{"formula": "surface-bound OH on silicon-terminated Mo3Si(110)", "xc": "rev-vdW-DF2", "total net Bader charge summed over the adsorbate atoms [e]": -0.81, "ΔWF on adsorption, 1.35 nm² per adsorbate [eV]": 0.08, "ω_max of the adsorbate (harmonic) [1/cm]": 3675}
{"formula": "B2H6 on the Ge(100)-(2×1):H surface, one H on every dimer atom", "case": "coverage 0.78 per nm², intact", "xc": "r2SCAN+rVV10", "q_ads (Bader, net) [e]": -0.02, "shift in the local vacuum level above the surface upon adsorption [eV]": 0.02}
{"formula": "SiMe3(OH) adsorbed on Ru(0001), with a full layer of H in fcc hollows", "case": "coverage 0.99 per nm², intact", "xc": "r2SCAN+rVV10", "q_ads (Bader, net) [e]": -0.01, "adsorption-induced work function change [eV]": -0.40}
{"formula": "cyclo-[C(CH2CH3)CH2CH2CH2CH2] on Si-terminated CoSi2(111)", "xc": "rev-vdW-DF2", "total net Bader charge summed over the adsorbate atoms [e]": -0.54, "ΔWF on adsorption, 1.12 nm² per adsorbate [eV]": -0.46, "ω_max of the adsorbate (harmonic) [1/cm]": 3011}
{"formula": "SiH2Cl2 adsorbed on I-precovered (5.2 nm⁻²) Si-terminated NbSi2(10-12)", "case": "1.53 nm² cell", "xc": "rev-vdW-DF2", "remark": "the surface itself rearranges", "total net Bader charge summed over the adsorbate atoms [e]": -0.05, "work function change upon adsorption, ΔΦ [eV]": 0.05, "ω_max of the adsorbate (harmonic) [1/cm]": 2218}
{"formula": "Mo(cyclo[CCHCHCHCHCH])(C6H6) adsorbed on Mo(110)", "xc": "rev-vdW-DF2", "total net Bader charge summed over the adsorbate atoms [e]": -1.97, "ΔWF on adsorption, 1.75 nm² per adsorbate [eV]": -0.79, "ω_max of the adsorbate (harmonic) [1/cm]": 3064}
{"formula": "MoCp2(NH) adsorbed on Mo/N-terminated β-Mo2N(001)", "xc": "rev-vdW-DF2", "remark": "the program warned about an electronic state; some starts fell apart, so it may be short-lived", "total net Bader charge summed over the adsorbate atoms [e]": -0.98, "ΔWF on adsorption, 1.62 nm² per adsorbate [eV]": -0.67, "ω_max of the adsorbate (harmonic) [1/cm]": 3362}
{"formula": "MoOCl4 adsorbate on a fluorinated α-Al2O3(0001) slab, 15.3 bridging F atoms/nm²", "case": "coverage 0.73 per nm², intact", "xc": "r2SCAN+rVV10", "q_ads (Bader, net) [e]": 0.03, "shift in the local vacuum level above the surface upon adsorption [eV]": 0.08}
{"formula": "NH-precovered Ir(111) (3.9 NH per nm²) with adsorbed N2", "case": "1.03 nm² cell", "xc": "rev-vdW-DF2", "remark": "the layer rearranges into a lower form than its reference; the search may have missed a lower arrangement of the layer", "total net Bader charge summed over the adsorbate atoms [e]": -0.24, "work function change upon adsorption, ΔΦ [eV]": 0.17, "ω_max of the adsorbate (harmonic) [1/cm]": 2113}
{"formula": "atomic Cl adsorbed on InP(100)-(2×2), ending in P dimers with one H each", "case": "coverage 0.72 per nm²", "xc": "r2SCAN+rVV10", "remark": "a self-trapped state could be lower; the gap nearly closes, so it's sensitive to the cell and method", "q_ads (Bader, net) [e]": -0.69, "shift in the local vacuum level above the surface upon adsorption [eV]": 0.69, "modulus of the adsorbate's Hirshfeld-projected spin magnetic moment [Bohr magnetons]": 0.01}
{"formula": "NF3 on α-cristobalite SiO2(101) with 4.9 single silanols per nm²", "case": "coverage 0.61 per nm², intact", "xc": "r2SCAN+rVV10", "q_ads (Bader, net) [e]": -0.01, "shift in the local vacuum level above the surface upon adsorption [eV]": 0.01}
{"formula": "hexafluoroacetylacetone (enol) adsorbed on bare W(110)", "case": "coverage 0.88 per nm², intact", "xc": "r2SCAN+rVV10", "q_ads (Bader, net) [e]": -1.67, "adsorption-induced work function change [eV]": -0.02}
{"formula": "O* on clean GaSb(110)", "case": "coverage 0.63 per nm²", "xc": "r2SCAN+rVV10", "q_ads (Bader, net) [e]": -1.24, "shift in the local vacuum level above the surface upon adsorption [eV]": 0.04, "modulus of the adsorbate's Hirshfeld-projected spin magnetic moment [Bohr magnetons]": 0.00}
{"formula": "BH2* on B-precovered Rh(111), 23.8 B nm⁻²", "case": "1.01 nm² cell", "xc": "rev-vdW-DF2", "remark": "the surface itself rearranges; the layer rearranges into a lower form than its reference; an adsorbed state may be short-lived; the layer has a lower arrangement that the search missed", "total net Bader charge summed over the adsorbate atoms [e]": -0.31, "work function change upon adsorption, ΔΦ [eV]": -0.15, "ω_max of the adsorbate (harmonic) [1/cm]": 2543}
{"formula": "bare Ti(0001) surface with adsorbed ethanethiol", "case": "coverage 0.84 per nm², intact", "xc": "r2SCAN+rVV10", "remark": "the slab's magnetism is unchecked; the slab's magnetism is probably much exaggerated; at best metastable, as a reacted form is lower in r2SCAN+rVV10; some Bader basins are ill defined", "q_ads (Bader, net) [e]": -0.56}
{"formula": "HNEtMe adsorbed on a free monolayer of MoS2", "case": "coverage 0.72 per nm², intact", "xc": "r2SCAN+rVV10", "q_ads (Bader, net) [e]": 0.03, "shift in the local vacuum level above the surface upon adsorption [eV]": -0.39}
{"formula": "Rh(CO) adsorbate on the Al/Rh-terminated RhAl(110) facet", "xc": "rev-vdW-DF2", "total net Bader charge summed over the adsorbate atoms [e]": -0.91, "ΔWF on adsorption, 1.01 nm² per adsorbate [eV]": 0.11, "ω_max of the adsorbate (harmonic) [1/cm]": 1957}
{"formula": "adsorbed HfCl4 on clean GaAs(110)", "case": "coverage 0.74 per nm², intact", "xc": "r2SCAN+rVV10", "q_ads (Bader, net) [e]": -0.13, "shift in the local vacuum level above the surface upon adsorption [eV]": 0.50}
{"formula": "SiH2(NEt2)2 adsorbed on bare anatase TiO2(101)", "case": "coverage 0.52 per nm², intact", "xc": "r2SCAN+rVV10", "remark": "partly dissociated, with a bond stretched by over 18%; at best metastable, as a reacted form is lower in r2SCAN+rVV10", "q_ads (Bader, net) [e]": 0.42, "shift in the local vacuum level above the surface upon adsorption [eV]": -0.63}
{"formula": "Ta(NH2)F5 adsorbed on N-terminated ε-TaN(10-11)", "xc": "rev-vdW-DF2", "remark": "a bond is so stretched that an adsorbate may be little more than its pieces; some starts fell apart, so it may be short-lived", "total net Bader charge summed over the adsorbate atoms [e]": -1.09, "ΔWF on adsorption, 1.12 nm² per adsorbate [eV]": 0.37, "ω_max of the adsorbate (harmonic) [1/cm]": 3459}
{"formula": "HNMe2 adsorbed on amorphous HfO2 with 6.7 F per nm²", "case": "coverage 0.84 per nm², intact", "xc": "r2SCAN+rVV10", "remark": "one small patch, and a learned potential made the glass; the surface is metastable, as it has a lower form; a bond of the surface opens", "q_ads (Bader, net) [e]": 0.13, "shift in the local vacuum level above the surface upon adsorption [eV]": -0.71}
{"formula": "AlEt3 adsorbed on bare rutile SnO2(110)", "case": "coverage 0.78 per nm², intact", "xc": "r2SCAN+rVV10", "remark": "the gap nearly closes, so it's sensitive to the cell and method; at best metastable, as a reacted form is lower in r2SCAN+rVV10", "q_ads (Bader, net) [e]": 0.92, "shift in the local vacuum level above the surface upon adsorption [eV]": -1.76, "modulus of the adsorbate's Hirshfeld-projected spin magnetic moment [Bohr magnetons]": 0.96}
{"formula": "PH3 adsorbed on bare Cu(100)", "case": "coverage 0.99 per nm², intact", "xc": "r2SCAN+rVV10", "q_ads (Bader, net) [e]": 0.11, "adsorption-induced work function change [eV]": -0.67}
{"formula": "Ir(PF3)2 adsorbate on the Al/Ir-terminated IrAl(110) facet", "xc": "rev-vdW-DF2", "total net Bader charge summed over the adsorbate atoms [e]": -0.96, "ΔWF on adsorption, 1.02 nm² per adsorbate [eV]": 0.36, "ω_max of the adsorbate (harmonic) [1/cm]": 857}
{"formula": "CH3NHCH2 adsorbate on the Al/Co-terminated CoAl(110) facet", "xc": "rev-vdW-DF2", "total net Bader charge summed over the adsorbate atoms [e]": -0.53, "ΔWF on adsorption, 0.91 nm² per adsorbate [eV]": -1.02, "ω_max of the adsorbate (harmonic) [1/cm]": 3328}
{"formula": "TiBr4 adsorbed on bare RuAl(110)", "case": "coverage 1.00 per nm², intact", "xc": "r2SCAN+rVV10", "remark": "partly dissociated, with a bond stretched by over 18%; at best metastable, as a reacted form is lower in r2SCAN+rVV10", "q_ads (Bader, net) [e]": -0.78, "adsorption-induced work function change [eV]": 0.04}
{"formula": "Al(C2H5)Br adsorbate on the Al/Sc-terminated Al3Sc(111) facet", "xc": "rev-vdW-DF2", "total net Bader charge summed over the adsorbate atoms [e]": -0.35, "ΔWF on adsorption, 1.16 nm² per adsorbate [eV]": 0.00, "ω_max of the adsorbate (harmonic) [1/cm]": 2991}
{"formula": "H2S adsorption on the pristine WC(0001) slab with W termination", "case": "coverage 1.14 per nm², intact", "xc": "r2SCAN+rVV10", "remark": "at best metastable, as a reacted form is lower in r2SCAN+rVV10", "q_ads (Bader, net) [e]": -0.31, "adsorption-induced work function change [eV]": -0.95}
{"formula": "adsorbed CH3F on clean TiN(100)", "case": "coverage 0.86 per nm², intact", "xc": "r2SCAN+rVV10", "remark": "the program warned about an electronic state", "q_ads (Bader, net) [e]": -0.03, "adsorption-induced work function change [eV]": -0.45}
{"formula": "adsorbed OH on clean NiAl(110)", "case": "coverage 1.08 per nm², intact", "xc": "r2SCAN+rVV10", "remark": "a lower site may have been missed", "q_ads (Bader, net) [e]": -0.89, "adsorption-induced work function change [eV]": -0.58, "modulus of the adsorbate's Hirshfeld-projected spin magnetic moment [Bohr magnetons]": 0.00}
{"formula": "adsorbed NH3 on clean GaP(110)", "case": "coverage 0.80 per nm², intact", "xc": "r2SCAN+rVV10", "q_ads (Bader, net) [e]": 0.10, "shift in the local vacuum level above the surface upon adsorption [eV]": -0.61}
{"formula": "surface-bound Ni(PF3) on silicon-terminated NiSi2(111)", "xc": "rev-vdW-DF2", "total net Bader charge summed over the adsorbate atoms [e]": -0.21, "ΔWF on adsorption, 1.15 nm² per adsorbate [eV]": 0.15, "ω_max of the adsorbate (harmonic) [1/cm]": 827}